Q: What does r2SCAN meta-GGA give for cubic ScMgAgGa [F$\bar{4}$3m, No. 216]?
A: The electron occupation of the 4p subshell per gallium atom is 3.1 and the E$_{F}$-referenced center of mass of the occupied Ga 4p partial DOS is -2.56 eV.

Q: What does r2SCAN+rVV10 give for rhombohedral ordered Na$_{0.5}$Li$_{0.5}$SnBr$_{3}$ [R3, No. 146]?
A: The electron occupation of the 5s subshell per tin atom is 1.9, the DOS-weighted average of E − E$_{VBM}$ over occupied Sn 5s states is -5.02 eV, the electron occupation of the 5p subshell per tin atom is 1.5, the electron occupation of the 4p subshell per bromine atom is 5.5 and the DOS-weighted average of E − E$_{VBM}$ over occupied Br 4p states is -2.28 eV.

Q: What does r2SCAN meta-GGA give for monoclinic RbTlGe$_{2}$F$_{6}$ [C2/c, No. 15]?
A: The electron occupation of the 4s subshell per germanium atom is 1.5, the DOS-weighted average of E − E$_{VBM}$ over occupied Ge 4s states is -3.97 eV, the electron occupation of the 4p subshell per germanium atom is 1.1, the DOS-weighted average of E − E$_{VBM}$ over occupied Ge 4p states is -3.11 eV, the electron occupation of the 2p subshell per fluorine atom is 5.6 and the DOS-weighted average of E − E$_{VBM}$ over occupied F 2p states is -3.87 eV.

Task: estimate the r2SCAN meta-GGA result for monoclinic LiBi$_{3}$S$_{5}$ [C2/m, No. 12].
Answer: electron occupation of the 6s subshell per bismuth atom 1.9, DOS-weighted average of E − E$_{VBM}$ over occupied Bi 6s states -9.93 eV, electron occupation of the 6p subshell per bismuth atom 2.2, electron occupation of the 3p subshell per sulfur atom 4.7 and DOS-weighted average of E − E$_{VBM}$ over occupied S 3p states -2.12 eV

Q: What does r2SCAN meta-GGA give for tetragonal Ni$_{5}$GaSi [P4/mmm, No. 123]?
A: The electron occupation of the 3d subshell per nickel atom is 8.9, the E$_{F}$-referenced center of mass of the occupied Ni 3d partial DOS is -1.78 eV, the electron occupation of the 4s subshell per gallium atom is 1.3, the E$_{F}$-referenced center of mass of the occupied Ga 4s partial DOS is -7.45 eV, the electron occupation of the 4p subshell per gallium atom is 2.6 and the E$_{F}$-referenced center of mass of the occupied Ga 4p partial DOS is -3.92 eV.

Task: estimate the r2SCAN+rVV10 result for monoclinic Hg$_{3}$Se$_{2}$Br$_{2}$ [C2/m, No. 12].
Answer: electron occupation of the 5d subshell per mercury atom 9.9, DOS-weighted average of E − E$_{VBM}$ over occupied Hg 5d states -6.02 eV, electron occupation of the 4p subshell per selenium atom 4.6, DOS-weighted average of E − E$_{VBM}$ over occupied Se 4p states -2.36 eV, electron occupation of the 4p subshell per bromine atom 5.7 and DOS-weighted average of E − E$_{VBM}$ over occupied Br 4p states -1.42 eV

Task: estimate the r2SCAN+U result for cubic LaCu$_{3}$Ni$_{4}$O$_{12}$ [Im$\bar{3}$, No. 204].
Answer: electron occupation of the 3d subshell per nickel atom 8.0, E$_{F}$-referenced center of mass of the occupied Ni 3d partial DOS -3.72 eV, electron occupation of the 2p subshell per oxygen atom 4.9 and E$_{F}$-referenced center of mass of the occupied O 2p partial DOS -3.30 eV

Task: estimate the r2SCAN meta-GGA result for Cu4Au3In [Pmma].
Answer: electron occupation of the 5p subshell per indium atom 2.7 and E$_{F}$-referenced center of mass of the occupied In 5p partial DOS -3.99 eV

Q: What does r2SCAN meta-GGA give for monoclinic HfTiN [C2/m, No. 12]?
A: The electron occupation of the 5d subshell per hafnium atom is 2.7, the E$_{F}$-referenced center of mass of the occupied Hf 5d partial DOS is -2.22 eV, the electron occupation of the 3d subshell per titanium atom is 2.7, the E$_{F}$-referenced center of mass of the occupied Ti 3d partial DOS is -1.93 eV, the electron occupation of the 2p subshell per nitrogen atom is 4.1 and the E$_{F}$-referenced center of mass of the occupied N 2p partial DOS is -5.27 eV.

Task: estimate the r2SCAN+rVV10 result for triclinic C$_{15}$H$_{19}$NO$_{2}$ [P$\bar{1}$, No. 2].
Answer: electron occupation of the 2p subshell per nitrogen atom 3.4 and DOS-weighted average of E − E$_{VBM}$ over occupied N 2p states -4.75 eV

Q: What does r2SCAN+rVV10 give for monoclinic Ag$_{3}$Co(NH$_{3}$)$_{2}$(CN)$_{6}$ [C2/c, No. 15]?
A: The electron occupation of the 2p subshell per nitrogen atom is 3.9, the DOS-weighted average of E − E$_{VBM}$ over occupied N 2p states is -4.56 eV, the electron occupation of the 1s subshell per hydrogen atom is 0.4 and the DOS-weighted average of E − E$_{VBM}$ over occupied H 1s states is -7.36 eV.

Task: estimate the r2SCAN meta-GGA result for tetragonal La$_{5}$AgSi$_{2}$ [I4/mcm, No. 140].
Answer: electron occupation of the 5d subshell per lanthanum atom 2.2, E$_{F}$-referenced center of mass of the occupied La 5d partial DOS -1.37 eV, electron occupation of the 4f subshell per lanthanum atom 0.1, E$_{F}$-referenced center of mass of the occupied La 4f partial DOS -1.16 eV, electron occupation of the 4d subshell per silver atom 9.7 and E$_{F}$-referenced center of mass of the occupied Ag 4d partial DOS -4.93 eV

Task: estimate the r2SCAN meta-GGA result for La4AlSn8 [Pmm2].
Answer: electron occupation of the 5s subshell per tin atom 1.4, E$_{F}$-referenced center of mass of the occupied Sn 5s partial DOS -7.07 eV, electron occupation of the 5p subshell per tin atom 2.6 and E$_{F}$-referenced center of mass of the occupied Sn 5p partial DOS -2.32 eV

Q: What does r2SCAN meta-GGA give for monoclinic CoMnS$_{4}$ [P2$_{1}$/c, No. 14]?
A: The electron occupation of the 3d subshell per cobalt atom is 7.7, the E$_{F}$-referenced center of mass of the occupied Co 3d partial DOS is -2.32 eV, the electron occupation of the 3d subshell per manganese atom is 5.8, the E$_{F}$-referenced center of mass of the occupied Mn 3d partial DOS is -2.42 eV, the electron occupation of the 3p subshell per sulfur atom is 4.3 and the E$_{F}$-referenced center of mass of the occupied S 3p partial DOS is -5.22 eV.

Q: What does r2SCAN meta-GGA give for orthorhombic Ti$_{3}$Mo$_{3}$Ga$_{2}$ [Pmm2, No. 25]?
A: The electron occupation of the 3d subshell per titanium atom is 2.9, the E$_{F}$-referenced center of mass of the occupied Ti 3d partial DOS is -1.49 eV, the electron occupation of the 4d subshell per molybdenum atom is 5.4, the E$_{F}$-referenced center of mass of the occupied Mo 4d partial DOS is -2.11 eV, the electron occupation of the 4s subshell per gallium atom is 1.1 and the E$_{F}$-referenced center of mass of the occupied Ga 4s partial DOS is -7.19 eV.

Task: estimate the r2SCAN meta-GGA result for orthorhombic La$_{12}$Cu$_{5}$Ga [Immm, No. 71].
Answer: electron occupation of the 5d subshell per lanthanum atom 2.3, E$_{F}$-referenced center of mass of the occupied La 5d partial DOS -1.33 eV, electron occupation of the 4f subshell per lanthanum atom 0.1, E$_{F}$-referenced center of mass of the occupied La 4f partial DOS -1.12 eV, electron occupation of the 3d subshell per copper atom 9.7 and E$_{F}$-referenced center of mass of the occupied Cu 3d partial DOS -3.30 eV